formula; space group; system; method; result; experiment
ringwoodite (Mg₂SiO₄); -; temperature: 300, grain: 50; r²SCAN; "lattice thermal conductivity along c at 300 K by the Boltzmann equation in r2SCAN 33.36 W/(m K); share of the lattice thermal conductivity in r2SCAN at 300 K that is left in grains of 50 nm 45 %"; Mg2SiO4 (forsterite, Pnma): thermal conductivity 3.3 W/(m K) (ceramic)
orthorhombic HgCd₂S₃; Cmc2₁; temperature: 300; r2SCAN+rVV10; lattice thermal conductivity along c at 300 K by the Boltzmann equation in r2SCAN 1.44 W/(m K); -
tetragonal CuMg₂GaSe₄; I4̄; temperature: 300; r²SCAN; lattice thermal conductivity along c at 300 K by the Boltzmann equation in r2SCAN 6.30 W/(m K); -
orthorhombic MgBeS₂; Pna2₁; temperature: 300, grain: 20; r²SCAN; lattice thermal conductivity along c at 300 K by the Boltzmann equation in r2SCAN 18.16 W/(m K); -
orthorhombic MgCd₂Te₃; Imm2; temperature: 300, grain: 20; r2SCAN+rVV10; lattice thermal conductivity along c at 300 K by the Boltzmann equation in r2SCAN 4.17 W/(m K); -
rhombohedral SrPb₂SnTe₄; R3̄m; temperature: 300; r2SCAN+rVV10; lattice thermal conductivity along c at 300 K by the Boltzmann equation in r2SCAN 0.81 W/(m K); -
rhombohedral MgZrO₃; R3̄; temperature: 300; r²SCAN; lattice thermal conductivity along c at 300 K by the Boltzmann equation in r2SCAN 9.26 W/(m K); -
monoclinic ZrSnO₄; P2/c; temperature: 300; r²SCAN; lattice thermal conductivity along c at 300 K by the Boltzmann equation in r2SCAN 13.38 W/(m K); -
monoclinic La₃BiO₆; C2/m; temperature: 300; r²SCAN; lattice thermal conductivity along c at 300 K by the Boltzmann equation in r2SCAN 2.01 W/(m K); -
orthorhombic ScInS₃; Fddd; temperature: 300; r²SCAN; lattice thermal conductivity along c at 300 K by the Boltzmann equation in r2SCAN 1.63 W/(m K); -
wurtzite-derived Mg₂SbN₃; -; -; r²SCAN; lattice thermal conductivity along c at 300 K by the Boltzmann equation in r2SCAN 47.82 W/(m K); -
orthorhombic MgGa₂SiN₄; Pmn2₁; temperature: 300, grain: 20; r²SCAN; lattice thermal conductivity along c at 300 K by the Boltzmann equation in r2SCAN 75.46 W/(m K); -